Simulation summary

| compound | space group | system | functional | result |
|---|---|---|---|---|
| CuZnP₂O₇ | C2 | neutral phosphorus vacancy (VP), 33-site supercell | HSE06 hybrid DFT | theoretical widest gap near the Fermi level 1.935 eV; theoretical gap between filled and empty levels 1.312 eV; net spin moment of the cell 6 μB; largest spin moment on one atom 1.454 μB |
| ZnTa₂N₄ | I4₁/amd | - | OFR2 | theoretical widest gap near the Fermi level 0.299 eV; theoretical gap between filled and empty levels 0.299 eV |